Formula & Symmetry & System & Functional & Result \\
\hline
monoclinic Ru₂Sc₄Sn₅ & P2/m & 99Ru Mössbauer spectrum & r²SCAN & Ru isomer shift relative to Ru metal -0.19 mm/s; Ru quadrupole coupling constant 0.52 mm/s; electric field gradient (EFG) Vzz at ruthenium nuclei 6.70 ×10²¹ V/m²; ηQ(Ru) 0.28 \\
C12H11IN2S & Cc & - & r2SCAN+rVV10 & theoretical direct band gap 3.17 eV; theoretical Eg^SOC 2.98 eV \\
tetragonal AlFeTa₄ & P4/mcc & - & r²SCAN & bulk modulus B0 193 GPa \\
π-Al₉FeMg₃Si₅ & - & - & r²SCAN & colour parameter L* 81; redness (a*) -2; colour coordinate b* -4; chroma C* 5 \\
monoclinic MnMo₃V₆ & P2₁/m & - & r²SCAN & vanadium 3d occupation number per atom 3.9; centre of gravity of the occupied V 3d states with respect to the Fermi energy -1.58 eV; molybdenum 4d occupation number per atom 5.4; centre of gravity of the occupied Mo 4d states with respect to the Fermi energy -2.23 eV; manganese 3d occupation number per atom 5.8; centre of gravity of the occupied Mn 3d states with respect to the Fermi energy -2.26 eV \\
orthorhombic IrMg₂O₈Rh & Cmmm & - & r²SCAN & rhodium 4d occupation number per atom 6.6; centre of gravity of the occupied Rh 4d states with respect to the Fermi energy -3.89 eV; iridium 5d occupation number per atom 6.0; centre of gravity of the occupied Ir 5d states with respect to the Fermi energy -5.33 eV; oxygen 2p occupation number per atom 4.9; centre of gravity of the occupied O 2p states with respect to the Fermi energy -3.21 eV \\
orthorhombic BiCa₄NTe & Cmcm & - & HSE06 & theoretical E_gap 1.31 eV \\
monoclinic BiHgOS & C2 & - & r²SCAN & electron effective mass m* 0.39 m₀ \\